Simulation summary

DFT (r2SCAN) run on KPt8Si8 (space group P422, #89) finished: heat of formation = -0.7 eV/atom
DFT (r2SCAN) run on CuBe3Zn2 (space group R-3m, #166) finished: heat of formation = -0.1 eV/atom
DFT (r2SCAN) run on Y2CdGa3Ge (space group Cmmm, #65) finished: heat of formation = -0.5 eV/atom
r2SCAN+rVV10 run on CsHf12Ge12Sb8Te4 (space group Fmmm) finished: heat of formation = -0.6 eV/atom